First-principles data

compound, case, functional, remark, maximum local spin moment [μ_B]
hexagonal perovskite Ta4Ba5O15, "Ru(Ta) defect (3-fold site), 1/4 substitution", r2SCAN, doubtful, 1.527